Q: What does HSE06 on r²SCAN geometries give for an O atom (bonded to 2 In and 1 Ga; 2.90 Å from the defect) at an O vacancy (charge +2; the missing O was bonded to 3 In; nearest metals In at 2.5 Å, In at 2.6 Å, In at 2.9 Å, Ga at 3.1 Å and In at 3.2 Å) in indium gallium oxide (amorphous, 3 In per 1 Ga) (remark: such values missed their lab check; a learned potential made the glass; includes a lasting rearrangement of the glass)?
A: The ¹⁷O C_Q is 4.14 MHz.

Task: estimate the LAK on r²SCAN geometries result for an O atom (bonded to 1 Ga and 2 Zn; 3.24 Å from the defect) at an O vacancy holding one H (charge +1; as H on metal; the missing O was bonded to 1 Ga and 3 Zn; nearest metals Ga at 1.8 Å, Zn at 2.0 Å, Zn at 2.3 Å, Zn at 3.1 Å and Ga at 3.4 Å) in gallium zinc oxide (amorphous, 1 Ga per 2 Zn) (remark: such values missed their lab check; a learned potential made the glass; includes a lasting rearrangement of the glass).
Answer: ¹⁷O C_Q 6.19 MHz